First-principles data

Formula, Symmetry, Case, Method, Result, measured
Mo₆PtAl, "Pm3̄, #200", -, PET-OMat-S (machine-learned potential), lowest zone-center optical phonon frequency (negative if imaginary) 103.2 1/cm, -
VTi₃O₈, "C222, #21", -, SevenNet-0 (machine-learned potential), lowest zone-center optical phonon frequency (negative if imaginary) -142.5 1/cm, -
Ta3Ru2Rh2Co5, Pmm2, -, MACE-MPA-0 (machine-learned potential), lowest zone-center optical phonon frequency (negative if imaginary) 83.04 1/cm, -
fluorite-type NiSi₂, -, at a pressure of 12 GPa, GFN1-xTB (tight binding), lowest zone-center optical phonon frequency (negative if imaginary) 230.7 1/cm, -
HfC, P63mc, -, GGA-PBE, lowest zone-center optical phonon frequency (negative if imaginary) 71.11 1/cm, -
InGaAl₂O₆, "R3, #146", -, SevenNet-0 (machine-learned potential), lowest zone-center optical phonon frequency (negative if imaginary) 140.2 1/cm, -
hcp Fe, P63/mmc, -, GGA-PBE, lowest zone-center optical phonon frequency (negative if imaginary) 238.9 1/cm, -
cubic BaZrO₃, "Pm3̄m, #221", -0.5% [111] uniaxial strain, GGA-PBE, lowest zone-center optical phonon frequency (negative if imaginary) 97.61 1/cm; average high-frequency dielectric constant 4.877, unstrained BaZrO3 (Pm-3m): electronic permittivity 4
BaCaTi2O6, P4/mmm, "+1.5% biaxial strain in the (001) plane, other dimensions held", rigid-ion Morse (force field), lowest zone-center optical phonon frequency (negative if imaginary) 82.65 1/cm, -
low quartz (SiO₂), -, +3% [0001] uniaxial strain, GGA-PBE, lowest zone-center optical phonon frequency (negative if imaginary) 106.2 1/cm; average high-frequency dielectric constant 2.390; mean long-wavelength refractive index 1.546; optical birefringence (extraordinary minus ordinary) 0.019, "unstrained SiO2 (quartz, P3121): refractive index 1.5442 (at 589 nm, 293 K), size of the birefringence 0.009 (amethyst quartz); unstrained SiO2 (α-quartz, P3121): electronic permittivity 2.4"
CdCuO2, P-4m2, -, DFT-LDA, lowest zone-center optical phonon frequency (negative if imaginary) 144.1 1/cm, -
GaAlNP, "P3m1, #156", +1% (0001) biaxial strain, GGA-PBEsol, lowest zone-center optical phonon frequency (negative if imaginary) 116.1 1/cm, -